Task: estimate the RPA+rSE@PBEsol//r²SCAN+rVV10 result for H₂O adsorbed on low-cristobalite SiO₂(101) with a surface OCH₃ density of 4.9 nm⁻² (molecular adsorbate, areal density 0.61 nm⁻²) (remark: not checked against measurements; at best metastable, as a reacted form is lower in r2SCAN+rVV10).
Answer: adsorption energy (negative if bound) -0.47 eV

Q: What does r²SCAN+rVV10 give for COS on fluorinated α-Al₂O₃(0001) with 15.3 bridging F/nm² (molecular adsorbate, areal density 0.73 nm⁻²) (remark: not checked against measurements)?
A: The adsorption energy (negative if bound) is -0.20 eV.

Task: estimate the ωB97M-V//r²SCAN+rVV10 result for pyridine adsorbed on fluorinated monoclinic HfO2(-111), with 18.3 F per nm² (molecular adsorbate, areal density 0.76 nm⁻²) (remark: not checked against measurements; the surface is metastable, as it has a lower form; a bond of the surface opens).
Answer: adsorption energy (negative if bound) -1.45 eV

Q: What does RPA+rSE@PBEsol//r²SCAN+rVV10 give for Mo(CO)₆ on amorphous Si₃N₄ (4.3 NH₂ and 4.3 NH per nm²) (molecular adsorbate, areal density 0.86 nm⁻²) (remark: not checked against measurements; one small patch, and a learned potential made the glass; the surface is metastable, as it has a lower form; at best metastable, as a reacted form is lower in r2SCAN+rVV10)?
A: The adsorption energy (negative if bound) is -0.53 eV.

Task: estimate the r²SCAN+rVV10 result for WCl₅ on a (2×1)-O overlayer at threefold hollows on Mo(110), θ_O = 1/2 ML (molecular adsorbate, areal density 0.89 nm⁻²) (remark: not checked against measurements; partly dissociated, with a bond stretched by over 18%; at best metastable, as a reacted form is lower in r2SCAN+rVV10).
Answer: adsorption energy (negative if bound) -2.54 eV

Q: What does RPBE-D3//r²SCAN+rVV10 give for thiophene adsorbed on Si(100)-(2×1), with one H on each dimer atom (coverage 0.85 per nm², intact) (remark: not checked against measurements)?
A: The adsorption energy (negative if bound) is -0.30 eV.

Task: estimate the r²SCAN+rVV10//rev-vdW-DF2 result for C₂H₄(ads) on Cu(111) (remark: the same calculation in rev-vdW-DF2 missed its lab check).
Answer: adsorption energy (negative if bound) -0.66 eV and formation energy (against CH4(g) and H2(g)) 1.96 eV

Q: What does r²SCAN+rVV10//rev-vdW-DF2 give for HCOOH adsorbed on CO-precovered Ru(0001) with 9.8 CO per nm² (1.02 nm² surface supercell) (remark: the same calculation in rev-vdW-DF2 missed its lab check on clean surfaces)?
A: The adsorption energy (negative if bound) is -1.41 eV and the change in adsorption energy from the clean surface (positive if weaker) is -0.39 eV.